tetragonal NiP4Si3 in No. 121 by r2SCAN (remark: without LO-TO splitting) → maximum zone-center phonon frequency (no LO-TO splitting) 508 cm^-1
Pt2AuAg in P2/m, +1.5% biaxial strain in the (001) plane by PBEsol → lattice constant a 4.906 angstrom, unit cell dimension b 2.827 angstrom, cell length c 4.894 angstrom, theoretical density 18.05 g/cc, average nearest-neighbor distance ⟨dNN⟩ 2.823 angstrom, min. Au–1NN distance 2.823 angstrom
diamond cubic silicon by HSE06 → calculated band-gap energy 1.17 eV; vs lab value: band gap 1.12 eV (adamantine, 300 K)
SrZrNi2Ga2 in Imm2, at 0.5 GPa by PBE → volume 19.1 Å^3/atom